DFT results

crystal & system & method & remark & mean length of the bonds involved in the stretch [Å] & Cartesian interatomic force constant along the bond [eV/Å²] \\
\hline
amorphous SiO2 surface model (OH coverage = 4.1 nm⁻²) & band of the Si-O stretch of O bonded to Ru and Si (the lower in wavenumber of 2 such; one mode per cell) at the reacting site after the step O-H* + O-Ru(EtCp)* → (O)2Ru* + EtCpH (earlier: Ru(EtCp)(dmpd) binds at O-H and loses dmpd as Hdmpd; dmpd = 2,4-dimethylpentadienyl), slab model with a cell area of 1.5 nm² & r2SCAN+rVV10 & one small patch, and a learned potential made the glass; the product may have lower forms & 1.607 & 28.6 \\